hexagonal Mn3Sn (11-20) surface | r²SCAN | E_vac − EF: 4.14 eV
L21 Fe2VGa (331) surface | r2SCAN+rVV10 | E_vac − EF: 4.35 eV
Ta10Ge6Si (0001) surface (P-31m, #162) | r²SCAN | E_vac − EF: 4.02 eV
CsPt3Ga4 (P4/mmm), (001) surface | r²SCAN | E_vac − EF: 1.52 eV
CoPt (001) surface (Cmcm, #63) | r²SCAN | E_vac − EF: 4.93 eV
Y2Pd5Si2 (113) surface (P4/mmm, #123) | r²SCAN | E_vac − EF: 4.14 eV
Mg7Pt23Au4 (010) surface (Cmmm, #65) | r²SCAN | E_vac − EF: 5.47 eV
TlCd2O2(BO3) (P2/m, #10), (111) face | r²SCAN | E_vac − EF: 6.02 eV
Hf3Hg2B5 (0001) surface (P-3m1, #164) | r²SCAN | E_vac − EF: 4.59 eV
antiperovskite La3InN (110) surface | GGA-PBEsol | E_vac − EF: 2.25 eV
YFe3Si2 (10-11) surface (P6/mmm, #191) | r²SCAN | E_vac − EF: 4.22 eV
CsLa2Te3 (0001) surface (P6_3/mmc, #194) | r2SCAN+rVV10 | E_vac − EF: 1.38 eV
Mn5GaN2 (010) surface (Cmmm, #65) | r²SCAN | E_vac − EF: 3.78 eV
ZrRhGe (210) surface (Pnma, #62) | r²SCAN | E_vac − EF: 4.38 eV
La6AgSb5 (C2/m), (10-1) surface | r²SCAN | E_vac − EF: 3.31 eV
Ir2CuB (061) surface (Cmcm, #63) | r²SCAN | E_vac − EF: 4.86 eV
ScTiRu4AlSi (P4/mmm), (112) surface | r²SCAN | E_vac − EF: 4.40 eV
KTh2Te2Se (P-3m1), (01-12) surface | GGA-PBEsol | E_vac − EF: 2.83 eV
Ni2Al2Si (01-11) surface (P-3m1, #164), spin-restricted | r²SCAN | E_vac − EF: 4.25 eV
Hf3GeB4 (11-20) surface (P-6m2, #187) | r²SCAN | E_vac − EF: 3.69 eV
LaZr3C2N2 (R-3m), (01-18) surface | r²SCAN | E_vac − EF: 2.64 eV
KNi2P4 (321) surface (I4/mmm, #139), spin-restricted | r²SCAN | E_vac − EF: 3.92 eV
ScHf9N12 (001) surface (P2/m, #10) | r²SCAN | E_vac − EF: 3.48 eV
Ca5Pt3 (411) surface (I4/mcm, #140) | r²SCAN | E_vac − EF: 2.90 eV